DFT results

compound & space group & case & functional & remark & result \\
\hline
CH$_3$F on Al/Ru-terminated RuAl(110) & - & - & detailed balance with unit sticking on rev-vdW-DF2 & this method missed its lab check on binding energies & desorption rate constant at 200 °C, log10(k/s⁻¹) 12.1; desorption rate constant at 300 °C, log10(k/s⁻¹) 12.4; desorption rate constant at 400 °C, log10(k/s⁻¹) 12.6 \\
interstitial H near the interface of amorphous HfO2 on amorphous In2O3 & - & 2.3 Å into the amorphous In2O3 from interface 1, bonded to 1 O at charge +1, bonded to 2 In at charge -1, Fermi level at the VBM of amorphous In2O3, against H2 molecules & HISS & one site in one model; includes a wider rearrangement of the stack; not checked against measurements & defect formation energy E$_f$ for q = +1 -4.05 eV \\
gallium arsenide GaAs & - & Ga–Ga complex (GaAs–GaAs), charge -1, spin 1/2, about C1 symmetry, nucleus: Ga with 3 As at 2.45 to 2.53 Å and 1 Ga at 2.54 Å, 2.54 Å from the atom with the most spin & HSE06 & sensitive to the k-mesh & spin density integrated over the atom's Voronoi cell 0.046 electrons; s-orbital spin population in the atom's PAW sphere 0.007 electrons; local p-channel spin population (PAW-sphere projection) 0.027 electrons; integrated d spin density inside the atomic PAW sphere 0.005 electrons \\
hafnon (HfSiO$_4$) & - & Y–P complex (YHf–PSi), charge -2, C1 symmetry, atom: the defect's P, with 3 O and 1 Si as neighbours & RPBE at r2SCAN's lattice & - & Einstein frequency along the stiffest axis (all other atoms fixed) 723 cm-1 \\
Si(111) carrying a monolayer of OH, one on every top Si & - & recoil ejection of Si from the surface, kick along the outward normal to the Si atom, which has 4 Si-Si bonds to the surface and lies 2.92 Å below the highest atom, 1.15 nm² cell at 0 K & HSE06 on r2SCAN geometries & the same calculation in r2SCAN missed its lab check on differences between elements' cohesive energies & frozen-geometry removal energy E$_{rem}$ of neutral Si 9.24 eV \\
As-doped In$_2$O$_3$ (Ia-3, 9.5×10²⁰ cm⁻³, 3.12% of In sites substituted) & - & periodic array of neutral dopants, site beside 6 O, at the undoped r2SCAN lattice, site symmetry 1, no spin-orbit coupling & HSE06 on r2SCAN geometries & not checked against measurements; another form is close in energy, and other methods may prefer it; the conduction band edge is ill-defined & dopant-induced shift of the lowest CBM sublevel -1.283 eV; lowest-sublevel spectral weight of the split conduction band minimum (CBM) 26 %; shift of the second-lowest split CBM level upon doping 0.354 eV; spectral weight carried by the second-lowest level arising from the conduction-band-edge splitting 71 % \\
gas-phase dissociative electron attachment e⁻ + SeCl(OSiMe3) → SeCl⁻ + OSiMe3 & - & - & PBE0-D3(BJ)//ωB97X-D3(BJ) & not checked against measurements & 0 K thermochemical threshold energy 0.42 eV \\
shorted metal-ferroelectric-metal structure of Pca2_1 HfO$_2$(001) with Ti-terminated TiN(111) as top and bottom electrodes & - & 8 cation planes thick, rock-salt TiN strained to fit the film, abrupt single-domain model, polarization counted from cubic fluorite, with 1/2 O removed for each outermost cation at its top interface, polarized away from the top interface & PBEsol on r2SCAN+rVV10 geometries & the same calculation in HSE06 missed its lab check & φ$_{Bn}$ at the interface where P points from the electrode into the film 1.03 eV; E$_C$ − E$_F$ at the interface that the polarisation points towards 1.09 eV; E$_F$ − E$_V$ at the interface that the polarisation points away from 3.36 eV; hole barrier height for polarization directed toward the interface 3.29 eV \\
inward F diffusion step at the CoSi(100) surface terminated by Co and Si & - & 1.3 F atoms/nm², from its most stable site up to 2.15 Å deep to that 2.15 to 4.3 Å deep & rev-vdW-DF2 & not checked against measurements; the saddle leads to a state with a displaced host atom; not the effective barrier, as the route passes a lower minimum that would trap the atom & saddle-point energy relative to the initial site, ZPE not included 0.71 eV \\
amorphous Ga-Zn-O with Ga:Zn = 5:1 & - & Ga atom (neighbours O at 1.86, 1.92, 1.92, 1.94 and 2.03 Å; nearest metal Ga at 2.83 Å; 7.41 Å from the defect) at an O vacancy (charge +1; the missing O was bonded to 4 Ga; nearest metals Ga at 1.8 Å, Ga at 2.0 Å, Ga at 2.2 Å, Ga at 2.4 Å and Ga at 3.0 Å) & HSE06 on r2SCAN geometries & not checked against measurements; a learned potential made the glass; this method's Ga and In couplings were 30 to 70% too small in two measured radicals; the isotropic part lacks core polarization; this form is never the stable one in HSE06 & a$_{iso}$ for ⁶⁹Ga 57.9 MHz; ⁶⁹Ga hyperfine tensor eigenvalue closest to zero 56.0 MHz; ⁶⁹Ga hyperfine principal value (intermediate in magnitude) 56.3 MHz; largest-magnitude principal value of the ⁶⁹Ga hyperfine tensor 61.5 MHz \\
cubic cadmium selenide CdSe & F-43m & in tension along [100], other stresses relaxed & PBEsol & past the first instability in r2SCAN & true tensile stress at 42.5% strain 16.9 GPa; true tensile stress at 45% strain 16.6 GPa; true tensile stress at 47.5% strain 15.7 GPa \\
β-Si3N4(0001) with 6.0 NH2 and 6.0 NH per nm² & - & band of the rock of CH3 bonded to N (the higher in wavenumber of 2 such; 3 modes per cell) at the reacting site after the step N-H* + Hf(NMe2)4 → N-Hf(NMe2)3* + HNMe2, 1.5 nm² cell & r2SCAN+rVV10 & not checked against measurements; the product may have lower forms & per-cell infrared absorption intensity for light polarized normal to the surface 14 km/mol \\
amorphous InGaZnO4 (cooled at 3 K/ps) & - & O atom (bonded to 1 In, 1 Ga and 1 Zn; 3.43 Å from the defect) at an O vacancy holding one H (charge -1; as H on metal; the missing O was bonded to 2 Ga and 2 Zn; nearest metals Ga at 1.6 Å, Zn at 1.7 Å, Zn at 2.0 Å, Ga at 2.5 Å and Zn at 3.4 Å) & r²SCAN & not checked against measurements; a learned potential made the glass; it may ionize in a larger cell; metals trap two of the electrons, and in HSE06 such forms are almost never as stable as charge +1; without the cell's charged background, about 0.2 eV higher per unit of positive charge; with the core hole its sign may differ & O 1s XPS binding energy shift (initial-state approximation) referenced to the mean of all O sites in the defect-free film -0.12 eV; ΔE$_B$(O 1s, initial state) with respect to the same site in the defect-free cell -0.10 eV \\
the reaction Si3H8* → SiH3SiH2* + SiH3* on Si-terminated CoSi2(111) precovered with 5.4 Co per nm² & - & 1.12 nm² cell & RPBE//rev-vdW-DF2 & a pose with a barely broken bond is lower; an adsorbed state may be short-lived; it may split as it lands; the program warned about an electronic state; the path may rise further; only an estimate, as no saddle converged & reaction barrier measured from the adsorbed reactant 0.44 eV \\
aqueous Si–Ge hydrolysis (cluster: Si(GeH$_3$)$_3$-GeH$_3$, model for: SiGe, reagent: H2O, assisting species: H$_3$PO$_4$) & - & 3 further explicit waters, etchant at 1 mol/L, direct path with no adduct & LC-ωPBE-D3(BJ)/SMD//B3LYP-D4 & this method missed its lab check; rough, as its top isn't a saddle; ωB97M-V's barriers for Ge and SiGe are far above those from measured etch rates & activation free energy at 25 °C (largest rise from the reactants or any earlier minimum) 154.7 kJ mol⁻¹; common logarithm of the transition-state theory (TST) rate per bond per second in 1 molar etchant at 25 °C -14.3 \\
cubic In$_2$O$_3$ & - & Be atom occupying an In lattice site (BeIn), charge +1, spin 1, on the In site with 6 O at a mean 2.19 Å, about C1 symmetry, nucleus: In with 6 O at 2.12 to 2.27 Å, 2.23 Å from the atom with the most spin & r2SCAN on HSE06 geometries & a lower, rearranged state exists & indium-115 quadrupole coupling constant eQV_zz/h 115 MHz; spin density integrated over the atom's Voronoi cell -0.006 electrons \\